Calculated properties

Formula, Symmetry, System, Theory, Remark, Highest Γ-point phonon frequency [cm-1]
monoclinic Hf₂GeS₄Se₂, Cm, uniaxially strained by -1.5% along [010], SevenNet-0+D3(BJ) (machine-learned potential), without LO-TO splitting, 313
MoIr, P4/mmm, on the lattice of VIr, PET-MAD-S 1.6 (machine-learned potential), without LO-TO splitting, 221
Ba2LaNbO6, R-3, -, DFT (r2SCAN), without LO-TO splitting, 765
tetragonal TiYGe, P4/nmm, -, hybrid DFT (HSE06), without LO-TO splitting, 280